[HSE06 with spin-orbit coupling] BiCuSe (Pnma, no. 62): HSE06+SOC band gap = 0.00 eV
[HSE06 with spin-orbit coupling] NaCl-type tin telluride: HSE06+SOC band gap = 0.07 eV, signed inversion gap at the HSE06 level (positive if normal, negative if inverted) = -0.07 eV
[HSE06 with spin-orbit coupling] Sb₂Te₂S (R-3m, no. 166): HSE06+SOC band gap = 0.14 eV, signed inversion gap at the HSE06 level (positive if normal, negative if inverted) = 0.14 eV
[HSE06 with spin-orbit coupling] Pb3GeTe4 (Pm-3m): HSE06+SOC band gap = 0.05 eV, signed inversion gap at the HSE06 level (positive if normal, negative if inverted) = 0.05 eV